Computed values

As1 Lu1 Se1 (space group Pnma) by r2SCAN+SOC (remark: The undoped crystal's own electrons and holes change the coefficient by 10 μV/K or more up to 10¹⁹ per cm³ at 300 K, up to 10²⁰ at 600 K and up to 10²⁰ at 900 K, and the second set's often at heavier doping and lower temperature too. Those values, of which some even have their sign reversed, hang on the gap, and on giving electrons and holes the same relaxation time. r2SCAN usually makes a gap too narrow) -> Seebeck coefficient Sa of the undoped material at 300 K 119 μV K⁻¹, Seebeck coefficient Sa of the undoped material at 600 K 261 μV K⁻¹, Seebeck coefficient Sa of the undoped material at 900 K 277 μV K⁻¹, Seebeck tensor component Sbb at 300 K without doping -52 μV K⁻¹, Seebeck tensor component Sbb at 600 K without doping -95 μV K⁻¹, Seebeck tensor component Sbb at 900 K without doping -125 μV K⁻¹
SrSeO4 (space group P21/c), holes by r2SCAN+SOC (remark: The holes are so heavy that they may hop rather than move in bands, which the calculation assumes) -> 300 K Seebeck coefficient when doped to 1e+18 carriers per cubic centimeter 770 μV K⁻¹, 300 K Seebeck coefficient when doped to 1e+19 carriers per cubic centimeter 572 μV K⁻¹, 300 K Seebeck coefficient when doped to 1e+20 carriers per cubic centimeter 373 μV K⁻¹, 300 K Seebeck coefficient when doped to 1e+21 carriers per cubic centimeter 175 μV K⁻¹